Calculated properties

Q: What does PBEsol give for TiNbSn4 (I4/mcm)?
A: The N(E) within ~0.4 eV of E_F is 0.676 states/eV per atom.

Q: What does HSE06 give for C₃Nb₄TaV (P1, triclinic)?
A: The N(E) within ~0.4 eV of E_F is 0.295 states/eV per atom.

Q: What does r2SCAN+rVV10 give for Mo₂NbSe₈W (Cm, monoclinic)?
A: The N(E) within ~0.4 eV of E_F is 0.310 states/eV per atom.

Task: estimate the r2SCAN result for Zr at the Sc position in MnRh₂Sc (P4/mmm, tetragonal) (1 in every 8 substituted).
Answer: N(E) within ~0.4 eV of E_F 0.402 states/eV per atom, spin polarization near the Fermi level 29.44 %, net magnetic moment of the simulation cell (spin only) 35.91 μ_B and largest local spin magnetic moment μ_spin 4.061 μ_B

Task: estimate the HSE06 result for a neutral Zr interstitial in Ba3ZrTa2O9 (P4/mmm) (30-atom cell).
Answer: N(E) within ~0.4 eV of E_F 0.206 states/eV per atom

Task: estimate the M06-SX result for ScNiAl (P31m).
Answer: N(E) within ~0.4 eV of E_F 0.424 states/eV per atom

Task: estimate the r2SCAN-L result for a neutral Sn vacancy in Sb₃Sc₁₀Sn₃ (P6̄2m, hexagonal) (periodic cell with 32 atoms).
Answer: N(E) within ~0.4 eV of E_F 0.944 states/eV per atom

Q: What does r2SCAN+rVV10 give for Mn at the Fe position (site 2 of 5) in Co₂Fe₅Ni (R3m, rhombohedral) (1 in every 20 substituted)?
A: The N(E) within ~0.4 eV of E_F is 0.644 states/eV per atom, the spin polarization near the Fermi level is -55.33 %, the net magnetic moment of the simulation cell (spin only) is 75.27 μ_B and the largest local spin magnetic moment μ_spin is 3.583 μ_B.

Q: What does r2SCAN give for In at the Al position in AlPtRh₂ (I4̄m2, tetragonal) (1 in every 8 substituted)?
A: The N(E) within ~0.4 eV of E_F is 0.971 states/eV per atom.

Q: What does rMS-RPBEl give for B at the C position in C₂MoTa (P3̄m1, trigonal) (1 in every 18 substituted)?
A: The N(E) within ~0.4 eV of E_F is 0.587 states/eV per atom.

Task: estimate the vdW-DF2 result for Sn at the Pb position in LaPbPd (P31m, trigonal) (1 in every 9 substituted).
Answer: N(E) within ~0.4 eV of E_F 0.470 states/eV per atom

Task: estimate the r2SCAN result for a neutral Zr-on-Ga antisite in Zr4CoGa (P4/mcc) (24-atom cell).
Answer: N(E) within ~0.4 eV of E_F 1.129 states/eV per atom

Task: estimate the PBEsol result for Mn at the Co position in CoIn₅La (P4/mmm, tetragonal) (1 in every 4 substituted).
Answer: N(E) within ~0.4 eV of E_F 0.516 states/eV per atom, spin polarization near the Fermi level -8.19 %, net magnetic moment of the simulation cell (spin only) 1.981 μ_B and largest local spin magnetic moment μ_spin 2.856 μ_B

Q: What does vdW-DF give for Cd at the Ta position in WC-type tantalum mononitride (1 in every 18 substituted)?
A: The N(E) within ~0.4 eV of E_F is 0.197 states/eV per atom.

Task: estimate the BEEF-vdW result for Co₈Ge (I4/mmm, tetragonal).
Answer: N(E) within ~0.4 eV of E_F 1.100 states/eV per atom, spin polarization near the Fermi level -61.76 % and largest local spin magnetic moment μ_spin 1.536 μ_B

Q: What does LDA give for a neutral Ti vacancy (next to 6 N) in CGaNTi₃ (P3̄m1, trigonal) (periodic cell with 48 atoms)?
A: The N(E) within ~0.4 eV of E_F is 0.370 states/eV per atom.

Task: estimate the PBEsol result for a neutral Cu vacancy in Cu₃Pd (P6₃/mmc, hexagonal) (periodic cell with 24 atoms) (remark: doubtful).
Answer: N(E) within ~0.4 eV of E_F 0.372 states/eV per atom

Task: estimate the r2SCAN result for AgRh₅Se₈ (F4̄3m, cubic).
Answer: N(E) within ~0.4 eV of E_F 0.522 states/eV per atom

Task: estimate the HSE06 result for Ag at the Zn position in Ir₃Zn (I4/mmm, tetragonal) (1 in every 8 substituted).
Answer: N(E) within ~0.4 eV of E_F 0.450 states/eV per atom

Q: What does PBEsol give for Al at the Co position in CoHfSi (Pnma, orthorhombic) (12.5% Al substitution)?
A: The N(E) within ~0.4 eV of E_F is 0.636 states/eV per atom.

Task: estimate the LDA result for P at the As position (4-fold site) in As₂CoLaNi (Cmme, orthorhombic) (1 in every 12 substituted).
Answer: N(E) within ~0.4 eV of E_F 0.623 states/eV per atom

Q: What does LAK give for CrIrTi₂ (Fm3̄m, cubic) (remark: doubtful)?
A: The N(E) within ~0.4 eV of E_F is 0.600 states/eV per atom, the spin polarization near the Fermi level is -78.11 % and the largest local spin magnetic moment μ_spin is 2.171 μ_B.

Q: What does SOGGA give for Ru at the Bi position in bismuth oxytelluride (I4/mmm, tetragonal) (1 in every 10 substituted)?
A: The N(E) within ~0.4 eV of E_F is 0.203 states/eV per atom, the spin polarization near the Fermi level is 12.42 %, the net magnetic moment of the simulation cell (spin only) is 0.993 μ_B and the largest local spin magnetic moment μ_spin is 0.732 μ_B.

Task: estimate the PBEsol result for Au₄SbSn₃ (Pmm2, orthorhombic).
Answer: N(E) within ~0.4 eV of E_F 0.433 states/eV per atom and highest phonon frequency at q = 0 for the cell used in the calculation 132.7 1/cm

Q: What does PBEsol give for Cu at the Fe position (site 2 of 6) in CoFe₉MnPt (P4mm, tetragonal) (1 in every 18 substituted)?
A: The N(E) within ~0.4 eV of E_F is 1.030 states/eV per atom, the spin polarization near the Fermi level is -5.02 %, the net magnetic moment of the simulation cell (spin only) is 47.48 μ_B and the largest local spin magnetic moment μ_spin is 2.705 μ_B.

Q: What does TM give for rocksalt tantalum monocarbide?
A: The N(E) within ~0.4 eV of E_F is 0.311 states/eV per atom.

Q: What does r2SCAN+rVV10 give for W2Cr4GeSi (P4/mmm)?
A: The N(E) within ~0.4 eV of E_F is 0.526 states/eV per atom, the spin polarization near the Fermi level is -37.41 % and the largest local spin magnetic moment μ_spin is 1.348 μ_B.

Q: What does r2SCAN-L give for N at the C position (site 3 of 8) in C₈Si₅Ta₃ (P3m1, trigonal) (12.5% N substitution)?
A: The N(E) within ~0.4 eV of E_F is 0.318 states/eV per atom.

Task: estimate the MVS result for Sn substituting for V in V2W3N5 (P-6m2) (1 in 8) (remark: doubtful: the cells may differ in a second way, such as a distortion that only some of them made, so their differences needn't come from the stated change).
Answer: N(E) within ~0.4 eV of E_F 0.391 states/eV per atom

Q: What does HSE06 give for Ni at the Pd position (next to 12 Pd) in FePd₇ (Fmmm, orthorhombic) (1 in every 28 substituted)?
A: The N(E) within ~0.4 eV of E_F is 0.473 states/eV per atom, the spin polarization near the Fermi level is -53.77 %, the net magnetic moment of the simulation cell (spin only) is 25.06 μ_B and the largest local spin magnetic moment μ_spin is 3.852 μ_B.

Q: What does TASK give for Au at the Cu position (4-fold site) in AgAs₄Cu₃Sr₂ (C222, orthorhombic) (1 in every 9 substituted)?
A: The N(E) within ~0.4 eV of E_F is 0.322 states/eV per atom.

Q: What does r2SCAN give for In at the Ge position in GeMn₃ (P6₃/mmc, hexagonal) (16.7% In substitution) (remark: doubtful: the cell isn't fully relaxed)?
A: The N(E) within ~0.4 eV of E_F is 0.702 states/eV per atom, the spin polarization near the Fermi level is -31.77 %, the net magnetic moment of the simulation cell (spin only) is 60.72 μ_B and the largest local spin magnetic moment μ_spin is 3.518 μ_B.